Calculated properties

LAK on r2SCAN geometries run on amorphous mixed oxide of indium, gallium and zinc in the atomic proportions 1:3:6, Zn atom (neighbours O at 1.95, 1.96 and 2.20 Å; H at 1.56 Å; nearest metal Zn at 2.73 Å; 1.56 Å from the defect) at an O vacancy holding one H (charge 0; as H on metal; the missing O was bonded to 1 Ga and 3 Zn; nearest metals Zn at 1.5 Å, Zn at 1.9 Å, Zn at 2.3 Å, Ga at 2.5 Å and In at 3.6 Å) (remark: not checked against measurements; a learned potential made the glass; it may ionize in a larger cell; the isotropic part lacks core polarization; this form is never the stable one in HSE06) finished: zinc-67 isotropic hyperfine constant = 73.3 MHz, principal ⁶⁷Zn HFCC (smallest in magnitude) = 71.0 MHz, ⁶⁷Zn hyperfine principal value (intermediate in magnitude) = 71.1 MHz, largest-magnitude principal component of the zinc-67 hyperfine interaction = 77.8 MHz
r2SCAN run on ordered Hf0.5Zr0.5O2 in Pc, #7, Ge_Hf, overall spin moment 1 μB when the defect charge is +1, 0 μB when it is 0 (remark: the host itself traps this carrier about as well; this method missed its lab check) finished: ε(+1/0) − Ev = 0.05 eV, Ec − ε(+1/0) = 4.41 eV
DD-PBE0 on HSE06 geometries run on rutile stannic oxide in P4_2/mnm, #136, Zn_Sn–v_O center, charge +1, spin 1/2, about Cs symmetry, nucleus: Sn with 6 O at 2.01 to 2.08 Å, 4.72 Å from the atom with the most spin finished: N↑ − N↓ in the atom's Voronoi cell = 0.000 electrons
r2SCAN run on Te-doped In2O3 (Ia-3, 9.5×10²⁰ cm⁻³, 3.12% of In sites substituted), neutral periodic dopants (6 O neighbours), undoped r2SCAN lattice, 3 site symmetry (remark: not checked against measurements; another form is close in energy, and other methods may prefer it) finished: linear lattice dilation per unit dopant density = 3.09 Å3, calculated energy gap change attributable purely to doping-induced lattice strain = -0.050 eV
r2SCAN run on amorphous indium-zinc oxide (1:2 In:Zn), Zn atom (bonded to 4 O; 2.92 Å from the defect) at an O vacancy holding one H (charge -1; as H on metal; the missing O was bonded to 4 Zn; nearest metals Zn at 1.7 Å, Zn at 1.7 Å, Zn at 1.9 Å, Zn at 2.3 Å and Zn at 3.2 Å) (remark: not checked against measurements; a learned potential made the glass; it may ionize in a larger cell; metals trap two of the electrons, and in HSE06 such forms are almost never as stable as charge +1; without the cell's charged background, about 0.2 eV higher per unit of positive charge; with the core hole its sign may differ) finished: Zn 1s BE shift (initial state only) vs. mean Zn BE of the defect-free film = 0.03 eV, initial-state Zn 1s core-level shift (CLS) from the same atom's binding energy in the pristine structure = 0.08 eV
LDA run on P42/nmc-phase Hf0.5Zr0.5O2 whose cation sites are 6.25% Ba and whose O sites are 3.12% vacant, the vacancies compensating the dopant, epitaxially strained to the (111) plane of the polar phase at 0% biaxial strain, in its own lowest-energy orientation, single Hf15Zr15Ba2O62 SQS (remark: the same calculation in r2SCAN+rVV10 missed its lab check; the tetragonal cell is distorted, and is tetragonal only on average) finished: energy relative to the polar orthorhombic Pca2_1 film = -9.0 meV per formula unit
r2SCAN on r2SCAN+rVV10 geometries run on pristine aluminum (111) substrate, reacted XeF2 (split into Xe (with no bond to the surface) and 2 × F (on Al)), at a coverage of 0.91/nm² (remark: other products may be lower) finished: WF after adsorption = 4.81 eV
PBEsol on rescaled r2SCAN geometries run on WN in Pm-3m, Cl migration by the interstitial mechanism, at rest Cl takes a site of N and pushes that atom out (remark: not checked against measurements; the lowest interstitial has a host atom off its site, which may take a high barrier to reach; in the undisturbed crystal it would dissolve less, bind to vacancies much more strongly and perhaps move faster; a lower path may have been missed) finished: migration energy for three-dimensional diffusion excluding zero-point energy = 4.84 eV, ZPE-corrected 3D migration barrier (ZPE from r2SCAN) = 4.82 eV
r2SCAN on HSE06 geometries run on gallium(III) nitride, Fe_Ga–P_N center, charge 0, spin 5/2, about C3v symmetry, nucleus: N with 3 Ga at 1.94 Å and 1 Fe at 1.95 Å, 1.95 Å from the atom with the most spin, mean of 3 alike (remark: in a test radical the isotropic part was over 25% off the all-electron value) finished: ¹⁴N Fermi contact hyperfine constant = 5.49 MHz, dipolar hyperfine coupling T of ¹⁴N (A∥ = A_iso + 2T) = 0.94 MHz
HSE06 ΔSCF on r2SCAN+rVV10 geometries run on (101) surface of α-cristobalite SiO2 with a single-silanol density of 4.9 nm⁻², F atom (bonded to Nb) of intact adsorbed NbF5, at a coverage of 0.61/nm² (remark: not checked against measurements) finished: F 1s BE shift from the 5-atom average of F bonded to Nb in gas-phase NbF5 = -0.70 eV
PBEsol run on polar o-Hf0.5Zr0.5O2 with 3.12% of the cations replaced by Sr and 1.56% of the O sites left vacant as compensation, ε = -3% (biaxial), (001) film, Zr16Hf15SrO63 SQS supercell, uniform P reversal along the tetragonal-mediated path (remark: the same calculation in r2SCAN+rVV10 missed its lab check; real films switch at far lower fields) finished: ideal coercive field from the steepest point of the switching energy profile, forward = 11.0 MV/cm, homogeneous-switching coercive field from the path's steepest slope, backward = 6.0 MV/cm
RPBE ΔSCF on r2SCAN+rVV10 geometries run on pristine molybdenum (110) substrate, Br atom (bonded to 3 Mo of the surface; one of 3 alike) of reacted SiBr4 (split into BrSi (on Mo) and 3 × Br (on Mo)), at a coverage of 0.89/nm² (remark: its lab check passed, but had no case like this; other products may be lower) finished: BE(Br 3d5/2) relative to the Fermi edge with single-line experimental calibration = 69.72 eV